Simulation summary

When AlNbTi2C2 (space group P63mc) is calculated with PET-OMat-S (machine-learned potential) (remark: without LO-TO splitting), the top zone-centre optical mode is 652 1/cm.
When PbFeF6 (space group R-3) is calculated with PET-OMat-S (machine-learned potential) (remark: without LO-TO splitting), the top zone-centre optical mode is 460 1/cm.
We ran N12-SX on In3Sn (space group Pm-3m) (remark: doubtful) and found that its density of states within about 0.2 eV of the Fermi energy is 0.350 states/eV per atom.
We ran r²SCAN+rVV10 on CrW2Se4Te2 (space group P3m1) (-1.2% uniaxial strain along [0001]) (remark: not the ground state; doubtful) and found that its mean atomic volume is 22.1 Å³ per atom.
We ran DFT (PBEsol) on TiKF2Cl2 (space group P4/mmm) and found that its lowest zone-centre optic mode frequency (negative when imaginary) is 76.57 1/cm.
When ReTiS3Se (space group P3m1) is calculated with HSE06+D3(BJ), the calculated energy gap is 0.00 eV.
When Zn3S2Se (space group R3m) (+3% biaxial strain in the (0001) plane) is calculated with DFT (LDA), the mean atomic volume is 20.8 Å³ per atom.
We ran DFT (PBEsol) on NiCoLa2S6 (space group R-3) and found that its calculated energy gap is 0.00 eV.
We ran DFT (r2SCAN) on MgBeGe2AsP3 (space group P1) and found that its polycrystalline longitudinal sound velocity is 6.221 km/s, its transverse acoustic velocity vT in polycrystalline form is 3.586 km/s and its Debye temperature ΘD from the average sound velocity is 434.5 K.
When B2 ruthenium monoaluminide (space group Pm-3m) (-2.4% uniaxial strain along [001]) is calculated with TASK, the resistivity–mean free path product in the basal plane is 5.721 10⁻¹⁶ Ω m² and the bulk resistivity × MFP, c direction is 5.186 10⁻¹⁶ Ω m².
When SnCoLa3 (space group Pm-3m) (-1.6% biaxial strain in the (111) plane) is calculated with DFT (r2SCAN), the lowest zone-centre optic mode frequency (negative when imaginary) is 60.58 1/cm.
When BaPbLu4O8 (space group Amm2) is calculated with r²SCAN+rVV10, the mean atomic volume is 14.6 Å³ per atom.
When Cu4Pd3Ir (space group P4/mmm) is calculated with hybrid DFT (HSE06) (remark: doubtful: it includes the strain energy of another functional's geometry), the ΔHf is -0.03 eV/atom.
We ran r²SCAN+rVV10 on Zn3Au2IrZr3 (space group P-62m) and found that its density of states within about 0.2 eV of the Fermi energy is 0.571 states/eV per atom.
We ran DD-r²SCANH on double perovskite Sr2AlTaO6 (space group Fm-3m) and found that its calculated energy gap is 6.27 eV.
We ran PBEsol+DMFT on Ag4TiMg (space group Cmmm) and found that its largest paramagnetic-state d-shell local moment at long times is 0.307 μ_B, its largest instantaneous d-shell magnetic moment is 1.748 μ_B and its quasiparticle mass enhancement is 1.212.